{"formula": "polycrystalline CsCl-type RuAl interconnect line with no liner", "case": "trench twice as deep as wide, 295 K, diffuse walls, grains as long as the conductor is wide", "xc": "PBEsol + a Boltzmann-Landauer line model", "remark": "not checked against measurements; some of the line model's inputs missed their lab checks; the grain boundaries' resistance may not be converged; a grain boundary is taken without spin, though a magnetic state lies lower; another form of a grain boundary would change it", "resistance per length (8 nm wide trench) [Ω/μm]": 2280, "resistance per length (10 nm wide trench) [Ω/μm]": 1230, "resistance per length (15 nm wide trench) [Ω/μm]": 411, "resistance per length (20 nm wide trench) [Ω/μm]": 193, "resistance per length (50 nm wide trench) [Ω/μm]": 20.0}
{"formula": "dried amorphous SiO2, with strained, exposed Si and 1.4 free OH per nm²", "case": "reaction SiMe3(NMe2) → SiMe3* + NMe2* (opening one of the surface's Si-O bonds; SiMe3(NMe2) = (dimethylamino)trimethylsilane), 1.45 nm² cell", "xc": "HSE06-D3(BJ)//r²SCAN+rVV10", "remark": "not checked against measurements; one patch of a glass that a learned potential made; the slab has a lower form", "reaction energy (from the separated reactants to the adsorbed products) [eV]": -3.78}
{"formula": "cubic yttrium(III) oxide", "case": "point defect Ti_Y, on the 8a site with 6 O neighbours at a mean 2.28 Å", "xc": "HSE06 hybrid DFT", "remark": "this method missed its lab check on levels", "emission width at 300 K (hole capture at charge 0) [eV]": 0.72}
{"formula": "interstitial N inside the layer in free-standing monolayer 2H-MoTe2", "xc": "rev-vdW-DF2", "remark": "the same atoms are lower as another defect; not checked against measurements", "binding energy of the free neutral atom to the sheet (positive if bound) [eV]": 3.33}